## amorphous InGaZnO_x (In/Ga/Zn molar ratio 2/3/1), O atom (bonded to 2 In and 1 Ga; 3.96 Å from the defect) at interstitial H (charge -1; as a hydroxyl; nearest metals Ga at 2.4 Å, Ga at 2.5 Å, In at 2.6 Å, Ga at 2.8 Å and In at 3.2 Å)
DFT (r2SCAN) results
remark: such values missed their lab check; a learned potential made the glass; the structure isn't a minimum in HSE06; metals trap two of the electrons, and in HSE06 such forms are almost never as stable as charge +1
oxygen-17 quadrupolar coupling C_Q: 5.60 MHz
EFG asymmetry parameter η: 0.48

## α-quartz SiO2 (P3221), F on O's site next to Zr on Si's site, charge 0, spin 1/2, about C1 symmetry, nucleus: O with 2 Si at 1.61 to 1.62 Å, 3.68 Å from the atom with the most spin
hybrid DFT (HSE06) results
remark: this charge is never the stable one
principal component of A(¹⁷O) with the smallest absolute value: -28.4 MHz
intermediate-magnitude principal value of the ¹⁷O hyperfine tensor: -28.7 MHz
¹⁷O principal hyperfine coupling constant (largest in magnitude): -47.0 MHz
core contribution to the ¹⁷O Fermi contact term: 4.29 MHz

## initially clean W(110) with 1.2 H atoms added per nm², recoil ejection of W from the surface, kick along the outward normal to the W atom, which has 10 W-W and 1 W-H bonds to the surface and lies 1.10 Å below the highest atom, 0.85 nm² cell at 0 K, one trajectory after a recoil of 11.1 eV
r²SCAN molecular dynamics results
restoring force on W at 164.27 fs: 1.12 eV/Å
restoring force on W at 211.48 fs: 0.54 eV/Å
restoring force on W at 267.52 fs: 0.24 eV/Å

## HCOOH adsorbed at the bare (110) facet of GaAs, coverage 0.74 per nm², intact
RPBE-D3//r²SCAN+rVV10 results
remark: the same calculation in r2SCAN+rVV10 missed its lab check
E<sub>slab</sub>+ads − E<sub>slab</sub> − E<sub>ads</sub>,free: -0.56 eV

## single oxygen vacancy with an added NH unit near the amorphous HfO<sub>2</sub>/amorphous InGa<sub>3</sub>Zn<sub>2</sub>O<sub>8</sub> heterointerface, 0.2 Å into the amorphous HfO2 from interface 1
DFT (r2SCAN) results
remark: one site in one model; the passivant doesn't stay bonded at the defect; this method missed its lab check
d(O-H), q = +5: 0.964 Å
harmonic O–H stretching wavenumber in charge state +5: 3745 cm^-1
anharmonic O-H stretch wavenumber, charge state +5: 3559 cm^-1
harmonic O-D stretch wavenumber at charge state +5: 2726 cm^-1
ν<sub>anh</sub>(O-D), charge +5: 2627 cm^-1

## Si–H cleavage reaction of SiH<sub>2</sub>(OH)-H with OH⁻ in water, 3 further explicit waters, etchant at 1 mol/L, associative path
ωB97M-V/SMD//B3LYP-D4 results
remark: this method missed its lab check
E<sub>elec</sub>(PC) rel. to isolated reactants: -129.0 kJ mol⁻¹

## cubic AlIr (Pm-3m), N at a vacancy of Ir near Ir on Al's site
DFT (r2SCAN) results
Ω<sub>rel</sub> (supercell size: 216 sites): 0.0 Å3
minimum interatomic distance between the defect atom and Al: 1.91 Å
net atomic charge of the N defect atom from Bader analysis: -2.19 e

## Ru(C2H5)Cp(CO)2 adsorbed on Ru(10-15) precovered with 1.8 (Cp) per nm², 1.69 nm² cell
r²SCAN+rVV10//rev-vdW-DF2 results
remark: the same calculation in rev-vdW-DF2 missed its lab check on clean surfaces; it binds differently on the clean surface
shift in adsorption energy vs. the clean surface (positive if weaker): 0.46 eV

## (11-20) face of 4H-SiC, initially bare, after uptake of 3.7 O per square nanometre, removal of one surface atom as SiO(g), 1.07 nm² cell
RPBE//r²SCAN+rVV10 results
remark: not checked against measurements; a lower structure may exist; a rebuilt layer, which a real surface needn't reach; an upper bound
removal energy at the easiest site found, with any ligands taken from the surface: 5.57 eV

## bulk solid phase of ZnCl<sub>2</sub> (Pna21), etch reaction ZnCl2(s) + 2 SMe2(g) → ZnCl2(SMe2)2(g)
r²SCAN+rVV10 results
overall reaction energy per removed atom: -0.18 eV

## regular Si atom (as a self-trapping site) near the interface of SiO2 on the polar faces of 4H-SiC (model 3), 2.6 Å into the amorphous SiO2 from interface 1, the Si face, (0001), of 4H-SiC against SiO2, at a site bonded to 4 O
hybrid DFT (HSE06) results
remark: one site in one model; one charge is only metastable; this method missed its lab check
E<sub>vert</sub>(-1 → 0) − E<sub>V</sub> in 4H-SiC: 2.23 eV
relaxation energy after the vertical transition from charge -1 to 0: 2.62 eV
mass-weighted structural difference between the equilibrium geometries in charge states 0 and -1: 6.5 amu^½ Å

## polar Pca2_1 ZrO<sub>2</sub>(001) slab between the Ti faces of two TiN(111) electrodes shorted together, 8 cation planes thick, rock-salt TiN strained to fit the film, abrupt single-domain model, polarization counted from cubic fluorite, with 1/2 O added and 1/2 H added for each outermost cation at its top interface, polarized toward the top interface
r²SCAN+rVV10 results
remark: not checked against measurements
out-of-plane zero-field polarization of the structure at the film center, relative to cubic fluorite: 51.1 μC cm⁻²
dielectric displacement at the film centre: 50.6 μC cm⁻²
mid-film ε<sub>⊥</sub> (vs. bulk clamped to the film's in-plane lattice): -0.1 %
average out-of-plane polar off-centering of cations relative to anions in the bulk: 0.29 Å

## amorphous In-Ga-Zn oxide (In:Ga:Zn = 3:1:2), O atom (bonded to 2 In and 1 Ga; 3.01 Å from the defect) at an O vacancy holding two H (charge 0; as two H on metals; the missing O was bonded to 1 In and 2 Zn; nearest metals Zn at 2.0 Å, In at 2.0 Å, Zn at 2.3 Å, In at 3.2 Å and Ga at 3.5 Å)
DFT (r2SCAN) results
remark: not checked against measurements; a learned potential made the glass; with the core hole its sign may differ
O 1s XPS binding energy shift (initial-state approximation) referenced to the mean of all O sites in the defect-free film: 0.11 eV
change in the atom's initial-state O 1s binding energy on introducing the defect: 0.01 eV

## Al(CH<sub>3</sub>)Cl adsorbed on Al-terminated D023-ZrAl<sub>3</sub>(110)
rev-vdW-DF2 results
Bader net charge Q<sub>ads</sub>: -0.57 e
adsorption-induced work function change at a coverage of one adsorbate per 1.47 nm²: 0.11 eV
maximum harmonic vibrational wavenumber of the adsorbate: 3006 cm^-1

## gaseous Co(tBu-dad), name: (1,4-di-tert-butyl-1,4-diazabutadiene)cobalt
G0W0@ωB97X-D3(BJ)//ωB97X-D3(BJ) results
remark: not checked against measurements; a ground state's spin is unsure
electron binding energy of occupied level 7, numbered downward from the highest with degenerate levels taken together: 8.4 eV
electron binding energy of occupied level 8, numbered downward from the highest with degenerate levels taken together: 8.5 eV
electron binding energy of occupied level 9, numbered downward from the highest with degenerate levels taken together: 9.7 eV
electron binding energy of occupied level 10, numbered downward from the highest with degenerate levels taken together: 9.8 eV
electron binding energy of occupied level 11, numbered downward from the highest with degenerate levels taken together: 10.3 eV
electron binding energy of occupied level 12, numbered downward from the highest with degenerate levels taken together: 10.6 eV

## amorphous Al<sub>2</sub>O<sub>3</sub> bearing OH, reconstructed and then loaded with 3.6 HF per square nanometre, recoil ejection of AlF from the surface, kick along the outward normal to the group AlF as a whole with ligands that it shared with its neighbours, which has 5 Al-O and 1 F-Al bonds to the surface and whose Al lies 3.63 Å below the highest atom, 1.11 nm² cell at 0 K, one trajectory after a recoil of 24.94 eV, the departing fragment being the kicked atoms with any ligands that hung on them, less any that have broken away
r²SCAN molecular dynamics results
remark: a learned potential made the glass
Δz(t = 52.89 fs) of the outgoing fragment: 3.55 Å
Δz(t = 68.97 fs) of the outgoing fragment: 4.02 Å
Δz(t = 90.73 fs) of the outgoing fragment: 4.50 Å
Δz(t = 127.37 fs) of the outgoing fragment: 5.01 Å

## non-crystalline In-Zn oxide of metal composition In:Zn = 5:1, O atom (bonded to 4 In at 2.13 to 2.26 Å), defect-free, quenched sample 3
DFT (r2SCAN) results
remark: such values missed their lab check; a learned potential made the glass
oxygen-17 quadrupolar coupling C_Q: 2.54 MHz
EFG asymmetry parameter η: 0.41

## ceria (CeO2) (Fm-3m), Sc on Ce's site, net spin 1 μB at charge 0 and 0 μB at charge -1
DFT (r2SCAN) results
generalised configuration coordinate offset ΔQ between the 0 and -1 charge states: 2.68 amu^½ Å
ΔR<sub>max</sub> between charge states 0 and -1: 0.20 Å

## InGaZnO<sub>4</sub> (amorphous, surface OH: 6.9 nm⁻²), band of the Ga-O stretch of O bonded to Ga and Mo (mixed with the symmetric Mo-O stretch of O bonded to Ga and Mo; the lower in wavenumber of 2 such; one mode per cell) at the reacting site after the step O-H* + O-MoO2Cl* → (O)2MoO2* + HCl (earlier: MoO2Cl2 binds at O-H and loses Cl as HCl), 1.2 nm² cell
DFT-PBEsol results
remark: such values missed their lab check in r2SCAN+rVV10; one small patch, and a learned potential made the glass; the product may have lower forms
harmonic vibrational frequency: 464 cm^-1

## SiH<sub>3</sub>N(CH<sub>3</sub>)<sub>2</sub>(ads) → N(CH<sub>3</sub>)<sub>2</sub>(ads) + SiH<sub>3</sub>(ads) on NbSi<sub>2</sub>(10-12) (Si termination, I precoverage 5.2 nm⁻²), 1.53 nm² cell
RPBE//rev-vdW-DF2 results
remark: the layer rearranges into a higher form than its reference, and a lower one may exist; further bonds break past the saddle
transition-state energy relative to the gas-phase reactant: 2.29 eV

## MgZn7Se8 (F-43m), Ni on Mg's site, an ordered alloy
r²SCAN with HSE06 band edges results
remark: this method missed its lab check
most positive thermodynamically stable charge state: 1 e
q<sub>min</sub> (lowest stable charge state): -1 e

## gaseous Re(O)H, name: hydridooxorhenium
G0W0@ωB97X-D3(BJ)//ωB97X-D3(BJ) results
remark: not checked against measurements; a ground state's spin is unsure
electron binding energy of occupied level 1, numbered downward from the highest with degenerate levels taken together: 8.1 eV
electron binding energy of occupied level 2, numbered downward from the highest with degenerate levels taken together: 8.9 eV
electron binding energy of occupied level 3, numbered downward from the highest with degenerate levels taken together: 9.1 eV
electron binding energy of occupied level 4, numbered downward from the highest with degenerate levels taken together: 9.9 eV
electron binding energy of occupied level 5, numbered downward from the highest with degenerate levels taken together: 12.2 eV
electron binding energy of occupied level 6, numbered downward from the highest with degenerate levels taken together: 12.8 eV

## freestanding (101)-oriented tetragonal Hf<sub>0.5</sub>Zr<sub>0.5</sub>O<sub>2</sub> (P42/nmc) thin film with a thickness of 6 cation layers, indexed on a 3.6 × 3.6 × 5.2 Å cell, Hf and Zr in alternate planes, bare, doped with 1 Y for Hf and 1 interstitial H per 45 Å² cell, dopants in the middle layers
PBEsol on r²SCAN+rVV10 geometries results
remark: not checked against measurements; the doped film is only metastable
incorporation energy of Y from bixbyite Y<sub>2</sub>O<sub>3</sub> and H<sub>2</sub>O, with monoclinic HfO<sub>2</sub> as by-product: 0.261 eV per Y
magnitude of the doping-induced change in the vacuum-level step: 0.14 eV

## ferroelectric orthorhombic hafnium oxide, Si–C complex (Si<sub>Hf</sub>–C<sub>O</sub>), charge -1, spin 1/2, on the O site with 4 Hf at a mean 2.18 Å, about C1 symmetry, nucleus: Hf with 6 O at 2.05 to 2.29 Å and 1 C at 2.42 Å, 2.42 Å from the atom with the most spin
hybrid DFT (HSE06) results
remark: this charge is never the stable one; the electron may be partly the host's own; the isotropic part lacks core polarization
¹⁷⁷Hf principal hyperfine coupling constant (smallest in magnitude): -11.3 MHz
¹⁷⁷Hf principal hyperfine coupling constant (middle by magnitude): -13.3 MHz
largest-magnitude principal value of the ¹⁷⁷Hf hyperfine tensor: -14.9 MHz